Computed values

When (2,4-dimethylpentadienyl)(ethylcyclopentadienyl)ruthenium adsorbed on a full inhibitor layer of 3-hexyne (bound by hexyne → C6H9* + ½ H2; 2.7 per nm²) on bare Cu(111) (1.48 nm² cell) is calculated with r2SCAN+rVV10 (remark: not checked against measurements), the non-dissociative adsorption energy (negative if bound) is -0.65 eV.
We ran transition-state theory on r2SCAN+rVV10 on the reaction C6H15Si* + H2O → C6H16OSi + H* at a full inhibitor layer of butyl(dimethylamino)dimethylsilane (bound by SiMe2(nBu)(NMe2) + H* → SiC6H15* + C2H7N; 2.1 per nm²) on amorphous SiO2 with 4.1 OH per 100 Å² of surface (surface cell area 1.45 nm², p = 10 Pa) (remark: this method missed its lab check on layers' densities and losses; a higher saddle may lie on the way; one patch of a glass that a learned potential made; the slab has a lower form) and found that its log10 of the site-normalized net reaction rate in s⁻¹ at 150 °C, with competing channels neglected is -11.7, its log10 of the site-normalized net reaction rate in s⁻¹ at 250 °C, with competing channels neglected is -9.4, its log10 of the site-normalized net reaction rate in s⁻¹ at 350 °C, with competing channels neglected is -7.9 and its log10 of the site-normalized net reaction rate in s⁻¹ at 450 °C, with competing channels neglected is -6.8.
We ran r2SCAN+rVV10 on the reaction MoOCl4 → MoOCl3* + Cl* on pristine cubic TaN(100), distorted (supercell area of 1.54 nm²) (remark: this method missed its lab check on barriers; a structure isn't fully relaxed; other bonds change too; the ideal slab's distortion is peculiar to this cell) and found that its transition-state energy referenced to the reactants at infinite separation is -7.30 eV.
When H2 adsorbed on AlN(0001) surface (3/4 ML NH2 + 1/4 ML NH3 atop Al) bearing N-MoOCl3* formed from N-H* and MoOCl4 with release of HCl (supercell area of 1.00 nm²) is calculated with optB88-vdW//r2SCAN+rVV10 (remark: not checked against measurements; the polar slab has an unscreened field; the precursor's own reaction is doubtful), the non-dissociative adsorption energy (negative if bound) is -0.14 eV.